CF$_{2}$O* dissociation to CF$_{2}$* + O* at the (111) surface of iridium / RPBE//rev-vdW-DF2 / apparent activation energy relative to the gas-phase reactant 1.20 eV
amorphous In-Ga-Zn oxide (In:Ga:Zn = 5:1:6), O atom (neighbours Zn at 1.93 Å (which has 4 O), Zn at 1.94 Å (4 O), In at 2.17 Å (5 O), In at 2.44 Å (6 O); 2.37 Å from the defect) at interstitial H (charge 0; as H on metal; nearest metals Zn at 1.8 Å, Zn at 1.8 Å, In at 2.1 Å, Zn at 2.9 Å and In at 3.5 Å) / r2SCAN meta-GGA (remark: a learned potential made the glass; the structure isn't a minimum in HSE06; this form is never the stable one in HSE06) / s-projected atomic spin population (PAW sphere) 0.004 electrons / α minus β p-electron population in the atom's PAW sphere 0.122 electrons
gas-phase dissociative ionization e⁻ + SnCl3(OSiMe3) → SnCl3⁺ + OSiMe3 + 2 e⁻ / ωB97M-V//ωB97X-D3(BJ) (remark: not checked against measurements) / thermochemical reaction threshold ΔE(0 K) 12.55 eV
a shorted capacitor of wurtzite AlN (0001) between SrO-ended SrVO3(001) electrodes, 8 cation planes thick, cubic perovskite SrVO3 strained to fit the film, single domain / r2SCAN+rVV10 (remark: not checked against measurements; an electrode reconstructed; an interface reacted; sensitive to spin; a band edge is near the Fermi level in r2SCAN+rVV10, so carriers may spill into the film) / normal component of the electric field within the film (negative if directed against the polarisation) -25.9 MV/cm
La-for-Zr substitution at the (010)-plane 180° ferroelectric domain wall in o-phase (Pca2_1) ZrO$_{2}$, locally Pbca wall with tetragonal-mode reversal but no polar-layer shift, moving with O going through the metal plane, one q = -1 defect per 54 Å² of wall, located at (0, 0, 0) in the non-polar parent cell / HSE06 on r2SCAN+rVV10 geometries (remark: not checked against measurements; uncorrected for its images' field, which can attract the wall) / domain-wall step barrier through the defect, easier direction 0.801 eV / energy barrier for the domain wall to step through the defect in the harder direction 0.862 eV / overall energy barrier for the domain wall to pass the defect, easier direction 0.853 eV / largest overall uphill energy for the domain wall to get past the defect, harder of the two directions 0.926 eV
gaseous CuCp2, name: bis(cyclopentadienyl)copper / r2SCAN-D4//ωB97X-D3(BJ) (remark: not checked against measurements) / vertical IP 6.74 eV / adiabatic ionization energy (AIE) including structural rearrangement of the cation 6.63 eV / electron affinity at the fixed neutral geometry 1.28 eV / vertical detachment energy of the isomerized anion 2.09 eV
aqueous-phase hydrolysis of the Ga-P linkage by H$_{3}$O⁺ in the Ga(OH)$_{2}$(H$_{2}$O)-PH$_{2}$ cluster representing GaP, explicit solvation by 4 extra waters, 1 molar etchant, hydrolytic mechanism / PBE0-D3(BJ)/SMD//B3LYP-D4 (remark: this method missed its lab check; the metal has fewer neighbors than in many solids, so may react far more easily than its film; the metal may hold too few waters; ωB97M-V's barriers on metals are below measured ones) / Gibbs free energy of activation ΔG‡ at 25 °C for the greatest climb from the reactants or any previously reached minimum 57.0 kJ/mol / base-10 logarithm of the per-bond Eyring rate in s⁻¹ at 25 °C and an etchant concentration of 1 mol L⁻¹ 2.8
O vacancy in the near-interface region of SiO$_{2}$ on polar-face 4H-SiC, 0.7 Å into the amorphous SiO2 from interface 2, the C face, (000-1), of 4H-SiC against SiO2, at a site bonded to 1 C + 1 Si / HSE06 hybrid DFT (remark: one site in one model; one charge is only metastable; this method missed its lab check; includes rebonding) / ε$_{vert}$(-1 → 0) − E$_{VBM}$ of 4H-SiC 2.34 eV / Franck-Condon relaxation energy in charge state 0 after the vertical transition from -1 1.63 eV / offset ΔQ of the potential energy minima in the configuration coordinate diagram, 0/-1 5.2 amu^½ Å
gas-phase reaction GeCl(NH2)3 → Ge(NH2)3 + Cl / r2SCAN-D4//PBE0-D3(BJ) / bond dissociation enthalpy at 298 K 403.1 kJ/mol
diamond-cubic Ge [Fd-3m], Se on Ge's site, neutral, 1e20 defects/cm³ / HSE06 (partly with r2SCAN force constants) + T-matrix and Boltzmann transport (remark: the same calculation in r2SCAN missed its lab check; rough, as its electronic state depends on the k-points; the force constants are rough) / κ$_{L}$ at 200 K 51.5 W m⁻¹ K⁻¹ / κ$_{L}$ at 400 K 30.2 W m⁻¹ K⁻¹ / κ$_{L}$ at 600 K 21.6 W m⁻¹ K⁻¹
shorted capacitor of wurtzite Al0.67Sc0.33N (0001) on Ti-ended TiN(111) and under Al(111), 8 cation planes thick, ordered alloy with zigzag chains of the rarer cation, rock-salt TiN and fcc Al strained to fit the film, abrupt single-domain model, polarized away from the top interface, at the interface that the polarization points away from / r2SCAN+rVV10 (remark: not checked against measurements; the bottom electrode is strained by up to 5.6%; an electrode reconstructed) / out-of-plane separation Δz between the film's outermost cations and the electrode's terminating plane 2.59 Å / out-of-plane buckling of the electrode's atomic layer adjacent to the film 0.85 Å / net Bader charge on the half of the electrode adjacent to the interface 5.89 e/nm² / Bader atomic charge averaged over the film's outermost N atoms -2.28 e / greatest out-of-plane protrusion of the film's N atoms past its interfacial cation layer 0.58 Å
substrate-free ZrO$_{2}$ film with a thickness of 5 cation layers, cut parallel to the (111) plane of the polar Pca21 crystal, polarization along c, 1 NH$_{2}$⁻ adsorbed on the positive surface and 1 H⁺ on the negative surface per 46 Å² cell / r2SCAN+rVV10 (remark: not checked against measurements) / percentage change from bulk in the separation of cation layers 1 and 2 (labelled from the positively polarised face) 0.5 % / percentage change from bulk in the separation of cation layers 2 and 3 (labelled from the positively polarised face) -0.3 % / percentage change from bulk in the separation of cation layers 3 and 4 (labelled from the positively polarised face) 0.1 % / percentage change from bulk in the separation of cation layers 4 and 5 (labelled from the positively polarised face) -0.4 %